Formula  Space group  Case  Method  Remark  Result
CaCrOSe  Pmn21  on the lattice of CaCrOS  DFT-PBEsol  -  calculated band gap 0.0 eV
ordered Sn0.4Ge0.6S0.4Se0.6  #160  at p = 1 GPa  DFT (LDA)  doubtful: the gap is so narrow that the bands may be crossed or inverted  calculated band gap 0.1 eV
B4Ta2V  #71  -  HISS  -  density of states within about 0.2 eV of the Fermi level 0.253 states/eV per atom
CCuS2W2  #156  -  DFT-PBEsol  -  density of states within about 0.2 eV of the Fermi level 0.468 states/eV per atom; Drude plasma energy (mean over directions) 3.234 eV; Drude plasma energy (in the basal plane) 3.752 eV; Drude plasma energy (along c) 1.795 eV; resistivity times mean free path, ρλ (mean over directions) 17.05 10⁻¹⁶ Ω m²; resistivity times mean free path, ρλ (in the basal plane) 12.77 10⁻¹⁶ Ω m²
CN4Ta2V3  #156  -  PBEsol+DMFT  -  largest lasting moment of a d shell in the paramagnet 0.201 μB; largest instantaneous moment of a d shell 1.726 μB; mass enhancement of the quasiparticles 1.252
IrLi3O4  #65  -  OFR2  not the ground state  energy of formation -1.5 eV/atom
TiBC  P63/mmc  -  DFT-PBEsol  -  phonon-limited resistivity at 300 K 25 μΩ cm
Ge2Mo5V  #115  -  MS-B86bl  -  energy of formation -0.3 eV/atom